Simulation summary

PtGeS (space group Pca21) by DFT-r2SCAN → one-dimensional rms displacement of Pt atoms at 298 K 0.056 angstrom, one-dimensional rms displacement of Ge atoms at 298 K 0.062 angstrom, one-dimensional rms displacement of S atoms at 298 K 0.063 angstrom
LiB6C (space group Amm2) by DFT-r2SCAN → one-dimensional rms displacement of Li atoms at 298 K 0.105 angstrom, one-dimensional rms displacement of B atoms at 298 K 0.056 angstrom, one-dimensional rms displacement of C atoms at 298 K 0.055 angstrom
YInSeS (space group P-6m2) by r2SCAN+rVV10 → one-dimensional rms displacement of Y atoms at 298 K 0.095 angstrom, one-dimensional rms displacement of In atoms at 298 K 0.239 angstrom, one-dimensional rms displacement of Se atoms at 298 K 0.098 angstrom, one-dimensional rms displacement of S atoms at 298 K 0.102 angstrom
TlSn2Cl5 (space group I4/mcm) by r2SCAN+rVV10 → one-dimensional rms displacement of Tl atoms at 298 K 0.186 angstrom, one-dimensional rms displacement of Sn atoms at 298 K 0.185 angstrom, one-dimensional rms displacement of Cl atoms at 298 K 0.159 angstrom
Ba2U2O7 (space group Imma) by r2SCAN+U → one-dimensional rms displacement of Ba atoms at 298 K 0.105 angstrom, one-dimensional rms displacement of U atoms at 298 K 0.062 angstrom, one-dimensional rms displacement of O atoms at 298 K 0.103 angstrom
GeSi2Se6 (space group C2/c) by r2SCAN+rVV10 → one-dimensional rms displacement of Ge atoms at 298 K 0.107 angstrom, one-dimensional rms displacement of Si atoms at 298 K 0.102 angstrom, one-dimensional rms displacement of Se atoms at 298 K 0.125 angstrom
inverse trirutile Cr2WO6 (space group P42/mnm) by r2SCAN+U → one-dimensional rms displacement of Cr atoms at 298 K 0.054 angstrom, one-dimensional rms displacement of W atoms at 298 K 0.050 angstrom, one-dimensional rms displacement of O atoms at 298 K 0.068 angstrom
sodium iron arsenide (NaFeAs) (space group P4/nmm) by DFT-r2SCAN → one-dimensional rms displacement of Na atoms at 298 K 0.123 angstrom, one-dimensional rms displacement of Fe atoms at 298 K 0.092 angstrom, one-dimensional rms displacement of As atoms at 298 K 0.091 angstrom